Computed values

r2SCAN+U run on Fe4O5 in Cmcm, No. 63 finished: energy gain of the lowest magnetic state found (collinear or noncollinear) over the trial's own order = 0.0 meV per magnetic atom, energy lowering due to spin noncollinearity with the structure frozen = 0.0 meV per magnetic atom, noncollinear (NCL) energy gain ΔE vs. the lowest collinear (CL) state = 0.0 meV per magnetic atom, noncoplanar energy gain ΔE vs. the lowest collinear or coplanar spin arrangement = 0.0 meV per magnetic atom, stabilisation of the most favourable collinear or non-collinear magnetic structure with respect to FM = 86 meV per magnetic atom, μ₀M (noncollinearity allowed) = 0.00 T
r2SCAN+U run on NaCuO2 in R-3m finished: energy gain of the lowest magnetic state found (collinear or noncollinear) over the trial's own order = 0.0 meV per magnetic atom, energy lowering due to spin noncollinearity with the structure frozen = 0.0 meV per magnetic atom, noncollinear (NCL) energy gain ΔE vs. the lowest collinear (CL) state = 0.0 meV per magnetic atom, noncoplanar energy gain ΔE vs. the lowest collinear or coplanar spin arrangement = 0.0 meV per magnetic atom, stabilisation of the most favourable collinear or non-collinear magnetic structure with respect to FM = 2 meV per magnetic atom, μ₀M (noncollinearity allowed) = 0.00 T
r2SCAN+U run on Fe3InRh2O9 in R-3c, No. 167 finished: energy gain of the lowest magnetic state found (collinear or noncollinear) over the trial's own order = 17.2 meV per magnetic atom, energy lowering due to spin noncollinearity with the structure frozen = 20.4 meV per magnetic atom, relative spin angle θ for the closest neighbors that are not collinear = 120 deg, noncollinear (NCL) energy gain ΔE vs. the lowest collinear (CL) state = 17.2 meV per magnetic atom, noncoplanar energy gain ΔE vs. the lowest collinear or coplanar spin arrangement = 0.0 meV per magnetic atom, stabilisation of the most favourable collinear or non-collinear magnetic structure with respect to FM = 248 meV per magnetic atom
r2SCAN+U run on ThMo2Tc3O14 in R-3m, No. 166 finished: energy gain of the lowest magnetic state found (collinear or noncollinear) over the trial's own order = 1.9 meV per magnetic atom, energy lowering due to spin noncollinearity with the structure frozen = 22.2 meV per magnetic atom, relative spin angle θ for the closest neighbors that are not collinear = 120 deg, noncollinear (NCL) energy gain ΔE vs. the lowest collinear (CL) state = 1.9 meV per magnetic atom, noncoplanar energy gain ΔE vs. the lowest collinear or coplanar spin arrangement = 1.9 meV per magnetic atom, stabilisation of the most favourable collinear or non-collinear magnetic structure with respect to FM = 158 meV per magnetic atom
r2SCAN+U run on Sr6LaCuAl4Os4O24 in P1, No. 1 finished: energy gain of the lowest magnetic state found (collinear or noncollinear) over the trial's own order = 0.0 meV per magnetic atom, energy lowering due to spin noncollinearity with the structure frozen = 0.0 meV per magnetic atom, noncollinear (NCL) energy gain ΔE vs. the lowest collinear (CL) state = 0.0 meV per magnetic atom, noncoplanar energy gain ΔE vs. the lowest collinear or coplanar spin arrangement = 0.0 meV per magnetic atom, stabilisation of the most favourable collinear or non-collinear magnetic structure with respect to FM = 80 meV per magnetic atom, μ₀M (noncollinearity allowed) = 0.00 T
r2SCAN+U run on NaMn2O3 in P-31m, No. 162 finished: energy gain of the lowest magnetic state found (collinear or noncollinear) over the trial's own order = 5.7 meV per magnetic atom, energy lowering due to spin noncollinearity with the structure frozen = 7.9 meV per magnetic atom, noncollinear (NCL) energy gain ΔE vs. the lowest collinear (CL) state = 5.7 meV per magnetic atom, noncoplanar energy gain ΔE vs. the lowest collinear or coplanar spin arrangement = 0.0 meV per magnetic atom
r2SCAN+U run on LiMoO2 in R-3m, No. 166 finished: energy gain of the lowest magnetic state found (collinear or noncollinear) over the trial's own order = 0.0 meV per magnetic atom, energy lowering due to spin noncollinearity with the structure frozen = 13.8 meV per magnetic atom, noncollinear (NCL) energy gain ΔE vs. the lowest collinear (CL) state = 0.0 meV per magnetic atom, noncoplanar energy gain ΔE vs. the lowest collinear or coplanar spin arrangement = 0.0 meV per magnetic atom, stabilisation of the most favourable collinear or non-collinear magnetic structure with respect to FM = 228 meV per magnetic atom, μ₀M (noncollinearity allowed) = 0.00 T
r²SCAN run on BaTiIrO6 in P312, No. 149 finished: energy gain of the lowest magnetic state found (collinear or noncollinear) over the trial's own order = 4.1 meV per magnetic atom, energy lowering due to spin noncollinearity with the structure frozen = 2.7 meV per magnetic atom, noncollinear (NCL) energy gain ΔE vs. the lowest collinear (CL) state = 2.5 meV per magnetic atom
r2SCAN+U run on Mn5Ga2O8 in I-42m, No. 121 finished: energy gain of the lowest magnetic state found (collinear or noncollinear) over the trial's own order = 8.7 meV per magnetic atom, energy lowering due to spin noncollinearity with the structure frozen = 9.5 meV per magnetic atom, relative spin angle θ for the closest neighbors that are not collinear = 131 deg, noncollinear (NCL) energy gain ΔE vs. the lowest collinear (CL) state = 8.7 meV per magnetic atom, noncoplanar energy gain ΔE vs. the lowest collinear or coplanar spin arrangement = 0.0 meV per magnetic atom, stabilisation of the most favourable collinear or non-collinear magnetic structure with respect to FM = 141 meV per magnetic atom
r2SCAN+rVV10 run on CuFe2GeC2O4F12 in Pmna, No. 53 finished: energy gain of the lowest magnetic state found (collinear or noncollinear) over the trial's own order = 8.8 meV per magnetic atom, energy lowering due to spin noncollinearity with the structure frozen = 9.7 meV per magnetic atom, noncollinear (NCL) energy gain ΔE vs. the lowest collinear (CL) state = 8.8 meV per magnetic atom, noncoplanar energy gain ΔE vs. the lowest collinear or coplanar spin arrangement = 0.0 meV per magnetic atom, stabilisation of the most favourable collinear or non-collinear magnetic structure with respect to FM = 87 meV per magnetic atom
r²SCAN run on NaCuMn2Se3 in Cmcm, No. 63 finished: energy gain of the lowest magnetic state found (collinear or noncollinear) over the trial's own order = 9.5 meV per magnetic atom, energy lowering due to spin noncollinearity with the structure frozen = 8.5 meV per magnetic atom, relative spin angle θ for the closest neighbors that are not collinear = 120 deg, noncollinear (NCL) energy gain ΔE vs. the lowest collinear (CL) state = 9.3 meV per magnetic atom, noncoplanar energy gain ΔE vs. the lowest collinear or coplanar spin arrangement = 0.0 meV per magnetic atom, stabilisation of the most favourable collinear or non-collinear magnetic structure with respect to FM = 99 meV per magnetic atom
r2SCAN+U run on ZnW2O6 in Pmn2_1, No. 31 finished: energy gain of the lowest magnetic state found (collinear or noncollinear) over the trial's own order = 0.0 meV per magnetic atom, energy lowering due to spin noncollinearity with the structure frozen = 0.0 meV per magnetic atom, noncollinear (NCL) energy gain ΔE vs. the lowest collinear (CL) state = 0.0 meV per magnetic atom, noncoplanar energy gain ΔE vs. the lowest collinear or coplanar spin arrangement = 0.0 meV per magnetic atom, stabilisation of the most favourable collinear or non-collinear magnetic structure with respect to FM = 35 meV per magnetic atom, μ₀M (noncollinearity allowed) = 0.00 T